1. triclinic Cs2CeI3Br3 (#1): PBEsol+U (remark: doubtful: it includes the strain energy of another functional's geometry) energy of mixing from Cs2CeBr6 and Cs2CeI6 in the P-3m1 structure 4.962 meV/atom